Stillinger-Weber (force field) run on wurtzite mercuric telluride, -1.5% biaxial strain in the (11-20) plane finished: energy relative to the unstrained cell = 2.941 meV/atom, mean in-plane stress, positive in tension = -0.937 GPa
LDA run on Ga3P2As in P3m1, +2.25% uniaxial strain along [0001], other dimensions held finished: energy relative to the unstrained cell = 5.421 meV/atom, uniaxial stress, positive in tension = 3.730 GPa
PET-MAD-S 1.6 (machine-learned potential) run on ordered Ba0.5Sr0.5ZrO3 in P4/mmm, +3% biaxial strain in the (001) plane finished: energy relative to the unstrained cell = 26.67 meV/atom, mean in-plane stress, positive in tension = 9.168 GPa
PET-OMat-S+D3(BJ) (machine-learned potential) run on Ga2Al2BP5 in R3m, -4.5% uniaxial strain along [11-20] finished: energy relative to the unstrained cell = 17.06 meV/atom, uniaxial stress, positive in tension = -6.672 GPa
PBEsol run on Bi-IV in Cmce, +1% biaxial strain in the (100) plane (remark: doubtful) finished: energy relative to the unstrained cell = 1.363 meV/atom
PBEsol run on HgCd2S2Se in P3m1, -1.6% biaxial strain in the (0001) plane finished: energy relative to the unstrained cell = 4.193 meV/atom, mean in-plane stress, positive in tension = -1.525 GPa
PET-OMat-S (machine-learned potential) run on CrB-type NdGa, +1% biaxial strain in the (010) plane finished: energy relative to the unstrained cell = 1.092 meV/atom, mean in-plane stress, positive in tension = 0.687 GPa
LDA run on molybdenum(IV) telluride, two-dimensional structure, +4.8% uniaxial strain along a shortest lattice vector finished: energy relative to the unstrained cell = 19.00 meV/atom, uniaxial stress, positive in tension = 3.382 N/m
PBE run on ZnTe in F-43m, +2% biaxial strain in the (111) plane, other dimensions held finished: energy relative to the unstrained cell = 7.012 meV/atom, mean in-plane stress, positive in tension = 1.925 GPa
PBEsol run on SrLaGaO4 in I4mm, +1% biaxial strain in the (110) plane finished: energy relative to the unstrained cell = 2.090 meV/atom, mean in-plane stress, positive in tension = 2.708 GPa
rigid-ion Morse (force field) run on ordered Mg0.2Zn0.8O in I-4m2, -3% biaxial strain in the (100) plane finished: energy relative to the unstrained cell = 13.33 meV/atom, mean in-plane stress, positive in tension = -5.814 GPa
PET-OMat-S+D3(BJ) (machine-learned potential) run on chalcopyrite cadmium silicon diarsenide in I-42d, +1.5% biaxial strain in the (001) plane finished: energy relative to the unstrained cell = 2.532 meV/atom, mean in-plane stress, positive in tension = 1.067 GPa
PET-OMAD-S (machine-learned potential) run on NiSnAs2 in R3m, -1% uniaxial strain along [11-20] finished: energy relative to the unstrained cell = 0.301 meV/atom, uniaxial stress, positive in tension = -0.455 GPa
PET-OMat-S (machine-learned potential) run on ordered BaAl2As0.5P1.5 in P2_1, -0.5% uniaxial strain along [100] finished: energy relative to the unstrained cell = 0.132 meV/atom, uniaxial stress, positive in tension = -0.325 GPa
PET-OMAD-S (machine-learned potential) run on wurtzite SiGe in P63mc, +2.4% uniaxial strain along [11-20], other dimensions held finished: energy relative to the unstrained cell = 5.022 meV/atom, uniaxial stress, positive in tension = 3.127 GPa
r2SCAN run on LaLuY2O6 in Pm, -2% uniaxial strain along [010] finished: energy relative to the unstrained cell = 1.428 meV/atom, uniaxial stress, positive in tension = -1.668 GPa
rev-vdW-DF2 run on PbGe2SnTe5 in P3m1, +1% biaxial strain in the (0001) plane finished: energy relative to the unstrained cell = 0.867 meV/atom, mean in-plane stress, positive in tension = 0.472 GPa
GFN1-xTB (tight binding) run on Al5PAs4 in R3m, -0.5% biaxial strain in the (0001) plane finished: energy relative to the unstrained cell = 0.468 meV/atom, mean in-plane stress, positive in tension = -0.697 GPa
MACE-MPA-0 (machine-learned potential) run on thortveitite-type indium digermanate, +1.8% shear strain between [100] and [010] finished: energy relative to the unstrained cell = 0.629 meV/atom, shear stress = 0.829 GPa
PBEsol run on ordered Ga0.5Al0.5As0.5Sb0.5 in P3m1, +3.6% shear strain between [1-100] and [0001] finished: energy relative to the unstrained cell = 2.709 meV/atom, shear stress = 0.928 GPa
Stillinger-Weber (force field) run on ordered Hg0.25Cd0.75S0.5Se0.5 in P3m1, -1% biaxial strain in the (0001) plane finished: energy relative to the unstrained cell = 2.003 meV/atom, mean in-plane stress, positive in tension = -1.237 GPa
PET-OMAD-S (machine-learned potential) run on ordered In0.5Ga0.5As0.5Sb0.5 in R3m, +3% biaxial strain in the (0001) plane, other dimensions held finished: energy relative to the unstrained cell = 16.09 meV/atom, mean in-plane stress, positive in tension = 2.853 GPa
PET-OMat-S (machine-learned potential) run on ordered Hg0.5Zn0.5Se0.5Te0.5 in P3m1, +1.5% biaxial strain in the (11-20) plane finished: energy relative to the unstrained cell = 3.132 meV/atom, mean in-plane stress, positive in tension = 1.098 GPa
PBE run on scheelite-type NaO4I in I4_1/a, -1.5% biaxial strain in the (001) plane finished: energy relative to the unstrained cell = 1.345 meV/atom, mean in-plane stress, positive in tension = -0.800 GPa